With rev-vdW-DF2 on r2SCAN+rVV10 geometries, we obtain for one Mn atom on free-standing graphene with a divacancy whose 4 rim atoms are replaced by O (remark: not checked against measurements; assumes that the spin changes freely) a barrier to pass through the sheet from where it lands of 0.70 eV.

Calculations on Nb (single atom) / free-standing pristine 1L InSe with r2SCAN+rVV10 (remark: not checked against measurements; a trap on the path costs more to leave; the highest hop lies on one face, not in the crossing; this method shows no barrier at that structure) yield a barrier to pass through the sheet from where it lands of -0.02 eV.

Calculations on Ag single atom + V_S(top) + V_S(bottom), nearest pair, in free-standing 1T-PtS2 monolayer with HSE06+rVV10 on r2SCAN+rVV10 geometries (remark: not checked against measurements; the empty opening is metastable) yield a barrier to pass through the sheet from where it lands of 2.00 eV.

Calculations on Co single atom + V_S(top) + V_S(bottom), nearest pair, in free-standing 1T-ZrS2 monolayer with RPBE on r2SCAN+rVV10 geometries (remark: not checked against measurements; the empty opening is metastable) yield a barrier to pass through the sheet from where it lands of 1.66 eV.

Calculations on an individual Si atom on a suspended single-layer h-BN membrane with an isolated nitrogen monovacancy (the relaxed defect's two sides differ, and one is called the upper) with RPBE-D3(0) on r2SCAN+rVV10 geometries (remark: r2SCAN+rVV10 missed the one such barrier measured; only between two bound sites, not for getting free; leaving the opening costs more; partly strain, at r2SCAN+rVV10's lattice constant) yield a barrier to pass through the sheet from where it lands (from above) of 2.99 eV and a barrier to pass through the sheet from where it lands (from below) of 2.98 eV.

Calculations on single Ir atom on freestanding graphene containing a V6 pore (one missing hexagon) with r2SCAN+rVV10 (remark: not checked against measurements; the atom falls into the opening, which then holds it; leaving the opening costs more) yield a barrier to pass through the sheet from where it lands of 0.00 eV.

With HSE06+rVV10 on r2SCAN+rVV10 geometries, we obtain for one Pt atom on free-standing graphene with a divacancy (remark: not checked against measurements; leaving the opening costs more) a barrier to pass through the sheet from where it lands of 0.08 eV.

Calculations on Co single atom + V_Se(top) + V_Se(bottom), same column, in free-standing 1H-WSe2 monolayer with r2SCAN+rVV10 (remark: not checked against measurements) yield a barrier to pass through the sheet from where it lands of 1.48 eV.

With r2SCAN+rVV10, we obtain for one Au atom on free-standing monolayer h-BN with a single N vacancy (remark: not checked against measurements) a barrier to pass through the sheet from where it lands (from above) of 3.46 eV and a barrier to pass through the sheet from where it lands (from below) of 3.46 eV.

Calculations on one Al atom on free-standing pristine monolayer h-BN, at 2% biaxial tension with r2SCAN+rVV10 (remark: not checked against measurements) yield a barrier to pass through the sheet from where it lands of 5.56 eV.

With r2SCAN+rVV10, we obtain for a single Zr atom on free-standing graphene with a V4 pore formed by removing a C atom together with its three nearest neighbours, 6 rim atoms each capped by one H (remark: not checked against measurements; assumes that the spin changes freely; leaving the opening costs more) a barrier to pass through the sheet from where it lands of 0.16 eV and a barrier to pass through the sheet from its deepest site of 0.30 eV.

Calculations on one Zn atom on free-standing graphene with a V_1 defect (single C vacancy) with r2SCAN+rVV10 (remark: not checked against measurements) yield a barrier to pass through the sheet from where it lands of 1.63 eV.

With HSE06+rVV10 on r2SCAN+rVV10 geometries, we obtain for one Cu atom on free-standing pristine graphene, at 4% biaxial tension (remark: not checked against measurements) a barrier to pass through the sheet from where it lands of 7.22 eV.

With rev-vdW-DF2 on r2SCAN+rVV10 geometries, we obtain for Ag single atom on freestanding 1H-MoS2 (monolayer) with a 21.8° tilt grain boundary of 5-7 dislocation cores and Mo-Mo bonds (remark: not checked against measurements) a barrier to pass through the sheet from where it lands of 2.64 eV.

With RPBE on r2SCAN+rVV10 geometries, we obtain for one Pd atom on free-standing monolayer 1T-SnS2 with two S vacancies, one in each face and as close as they can be (remark: not checked against measurements) a barrier to pass through the sheet from where it lands of 1.39 eV.

With RPBE on r2SCAN+rVV10 geometries, we obtain for Bi single atom + V_S(top) + V_S(bottom), nearest pair, in free-standing 1T-SnS2 monolayer (remark: not checked against measurements) a barrier to pass through the sheet from where it lands of 1.91 eV and a barrier to pass through the sheet from its deepest site of 1.91 eV.

With r2SCAN+rVV10, we obtain for a single Ru atom on unsupported pristine trigonal-prismatic (1H) monolayer MoS2 at 6% equibiaxial tensile strain (remark: not checked against measurements; may not be converged; a trap on the path costs more to leave; assumes that the spin changes freely) a barrier to pass through the sheet from where it lands of 0.40 eV.

With rev-vdW-DF2 on r2SCAN+rVV10 geometries, we obtain for Fe single atom on a free-standing 1H-MoTe2 monolayer with a single O-for-Te substitution in the top Te layer (remark: not checked against measurements; a trap on the path costs more to leave; from below, a trap on the path costs more to leave; assumes that the spin changes freely; this method shows no barrier at that structure) a barrier to pass through the sheet from where it lands (from below) of -0.26 eV.

Calculations on one Ir atom on free-standing monolayer 1H-MoSe2 with a vacancy of one Mo and three of its Se neighbours (cut from the upper face) with HSE06+rVV10 on r2SCAN+rVV10 geometries (remark: not checked against measurements; the top is a crossing of two electronic states; leaving the opening costs more) yield a barrier to pass through the sheet from where it lands (from above) of 0.22 eV and a barrier to pass through the sheet from where it lands (from below) of 0.13 eV.

With rev-vdW-DF2 on r2SCAN+rVV10 geometries, we obtain for a single Ga adatom on suspended graphene with a Stone–Wales (55-77) defect (remark: not checked against measurements) a barrier to pass through the sheet from where it lands of 5.19 eV.

Calculations on a lone cobalt (Co) atom on free-standing monolayer h-BN with a six-atom vacancy cluster forming one ring with r2SCAN+rVV10 (remark: not checked against measurements; the atom falls into the opening, which then holds it; leaving the opening costs more) yield a barrier to pass through the sheet from where it lands of 0.00 eV.

Calculations on Mo adatom on freestanding pristine h-BN monolayer, biaxially stretched by 4% with HSE06+rVV10 on r2SCAN+rVV10 geometries (remark: not checked against measurements; assumes that the spin changes freely) yield a barrier to pass through the sheet from where it lands of 4.77 eV.

Calculations on one ruthenium atom on an unsupported 1H-phase WSe2 monolayer with one selenium vacancy on the upper side with rev-vdW-DF2 on r2SCAN+rVV10 geometries (remark: not checked against measurements; from below, a trap on the path costs more to leave; assumes that the spin changes freely) yield a barrier to pass through the sheet from where it lands (from above) of 3.20 eV and a barrier to pass through the sheet from where it lands (from below) of 0.63 eV.

Calculations on Na adatom on free-standing 1L 1H-MoS2 with a V_Mo + 3V_S defect complex of adjacent sites, cut from the upper face with rev-vdW-DF2 on r2SCAN+rVV10 geometries (remark: not checked against measurements) yield a barrier to pass through the sheet from where it lands (from above) of 1.68 eV and a barrier to pass through the sheet from where it lands (from below) of 1.69 eV.